ScGeTe3 [P21/m]
functional: hybrid DFT (HSE06)
remark: doubtful: it includes the strain energy of another functional's geometry
formation enthalpy: -0.69 eV atom⁻¹

W2VSnS8 (tungsten vanadium tin sulfide) [No. 44]
functional: HSE06+D3(BJ)
remark: doubtful: it includes the strain energy of another functional's geometry
formation enthalpy: -0.75 eV atom⁻¹

RhPd intermetallic [No. 164]
functional: hybrid DFT (HSE06)
remark: doubtful: it includes the strain energy of another functional's geometry
formation enthalpy: 0.10 eV atom⁻¹

CdGeBr4 [No. 12]
functional: r²SCAN+rVV10
formation enthalpy: -0.99 eV atom⁻¹

Al6N5P [No. 146]
functional: vdW-DF-cx
remark: doubtful: it includes the strain energy of another functional's geometry
formation enthalpy: -1.22 eV atom⁻¹

Cs3KRb2S6 (cesium potassium rubidium sulfide) [No. 44]
functional: DFT (r2SCAN)
formation enthalpy: -1.11 eV atom⁻¹

lead aluminate [No. 40]
functional: DFT (r2SCAN)
formation enthalpy: -2.77 eV atom⁻¹

ZnCdSe2 [Pmn21]
functional: revTPSS
remark: doubtful: it includes the strain energy of another functional's geometry
formation enthalpy: -0.54 eV atom⁻¹

SrPtGa3 [I4mm]
functional: hybrid DFT (HSE06)
remark: doubtful: it includes the strain energy of another functional's geometry
formation enthalpy: -0.73 eV atom⁻¹

Mg5Rh6Si (magnesium rhodium silicide) [No. 65]
functional: DFT (PBEsol)
formation enthalpy: -0.57 eV atom⁻¹

Hf2SiAsTe2 [No. 115]
functional: r²SCAN+D3(BJ)
formation enthalpy: -0.86 eV atom⁻¹

In3Ga2AlN6 (indium gallium aluminum nitride) [No. 146]
functional: AM05
remark: doubtful: it includes the strain energy of another functional's geometry
formation enthalpy: -0.43 eV atom⁻¹

Ti3RhCo5Ir3 intermetallic [No. 10]
functional: DFT (r2SCAN)
formation enthalpy: -0.40 eV atom⁻¹

Zn3Hg5Se4Te4 [No. 8]
functional: PET-OMAD-S+D3(BJ) (machine-learned potential)
formation enthalpy: -0.19 eV atom⁻¹

Ru3Pt2Ni intermetallic [No. 8]
functional: hybrid DFT (HSE06)
remark: doubtful: it includes the strain energy of another functional's geometry
formation enthalpy: 0.11 eV atom⁻¹

NiAuSn6 intermetallic [No. 148]
functional: r²SCAN+rVV10
remark: doubtful: it includes the strain energy of another functional's geometry
formation enthalpy: -0.01 eV atom⁻¹

Au8AgIn2 intermetallic [No. 71]
functional: DFT (PBEsol)
formation enthalpy: -0.10 eV atom⁻¹

Mn3Cr2Fe3Co3Si5 [No. 160]
functional: MACE-MPA-0 (machine-learned potential)
formation enthalpy: -0.37 eV atom⁻¹

InGa4ScN6 (indium gallium scandium nitride) [No. 25]
functional: MACE-MPA-0 (machine-learned potential)
formation enthalpy: -0.57 eV atom⁻¹

Mg4Au3Bi intermetallic [No. 166]
functional: DFT (r2SCAN)
formation enthalpy: -0.45 eV atom⁻¹

AgGaOS [No. 14]
functional: DFT (LDA)
remark: doubtful: it includes the strain energy of another functional's geometry
formation enthalpy: -1.02 eV atom⁻¹

lanthanum scandium oxide [No. 148]
functional: LAK
formation enthalpy: -3.79 eV atom⁻¹

Mg2SeTe [R3m]
functional: hybrid DFT (HSE06)
formation enthalpy: -1.20 eV atom⁻¹

LaPdP (lanthanum palladium phosphide) [No. 194]
functional: hybrid DFT (HSE06)
remark: doubtful: it includes the strain energy of another functional's geometry
formation enthalpy: -1.53 eV atom⁻¹

InAlBP3 [Pmn21]
functional: DFT (PBEsol)
formation enthalpy: -0.20 eV atom⁻¹

MgAu5Al2 intermetallic [No. 65]
functional: optPBE-vdW
formation enthalpy: -0.34 eV atom⁻¹

Sc2Hf3Zr3N8 [Fmmm]
functional: LAK
remark: doubtful: it includes the strain energy of another functional's geometry
formation enthalpy: -1.92 eV atom⁻¹

InAl4As2Sb3 [No. 8]
functional: DFT (PBEsol)
formation enthalpy: -0.20 eV atom⁻¹

IrNi5 intermetallic [No. 8]
functional: PET-OMat-S (machine-learned potential)
formation enthalpy: 0.04 eV atom⁻¹

Sc2BiSbO8 [No. 71]
functional: DFT (r2SCAN)
formation enthalpy: -2.35 eV atom⁻¹

HfNbV2C4 (hafnium niobium vanadium carbide) [No. 160]
functional: hybrid DFT (HSE06)
formation enthalpy: -0.64 eV atom⁻¹

Ti3RhIr8 intermetallic [No. 10]
functional: hybrid DFT (HSE06)
formation enthalpy: -0.86 eV atom⁻¹